Computed values

## trigonal ZrS2 (space group #164), 1T phase, [0001] uniaxial tensile loading, remaining stresses relaxed to zero
r²SCAN+rVV10 results
distance between the Zr-S neighbours that the load stretches most (at 0% tensile strain): 2.566 Å
distance between the Zr-S neighbours that the load stretches most (at 1% tensile strain): 2.566 Å
distance between the Zr-S neighbours that the load stretches most (at 2.5% tensile strain): 2.567 Å
distance between the Zr-S neighbours that the load stretches most (at 5% tensile strain): 2.567 Å
distance between the Zr-S neighbours that the load stretches most (at 7.5% tensile strain): 2.568 Å
distance between the Zr-S neighbours that the load stretches most (at 8.8% tensile strain): 2.568 Å